| Crystal | Symmetry | Case | Method | Remark | Result |
|---|---|---|---|---|---|
| RuAl (ruthenium aluminide) | Pm-3m | freestanding 3.13-nm-thick (100)-oriented thin film, 21 atomic layers, Al-terminated on both sides, T = 300 K, transport along [011] | PBEsol + non-self-consistent spin-orbit coupling on rescaled r²SCAN geometries | not checked against measurements | ballistic conductance per width 45.2 G₀/nm; ballistic conductance per cross-sectional area 1.12 ×10¹⁵ S/m²; ratio to the bulk's ballistic conductance per area 0.839; ratio to the bulk's conductivity (at the same constant relaxation time) 0.826 |
| NiSi2 | Fm-3m | free-standing 0.72 nm thick (100) film, 5 atomic layers, both faces Si-terminated, 300 K, current along [001] | DFT-r2SCAN | not checked against measurements | ballistic conductance per width (Fermi level shifted by -0.2 eV) 9.91 G₀/nm; ballistic conductance per width (Fermi level shifted by -0.1 eV) 9.79 G₀/nm; ballistic conductance per width (Fermi level shifted by +0.1 eV) 9.56 G₀/nm; ballistic conductance per width (Fermi level shifted by +0.2 eV) 9.55 G₀/nm |